Calculated properties

DFT (r2SCAN) gives CuIn2AsS2 [I-4m2] a ΔHf of -0.52 eV atom⁻¹.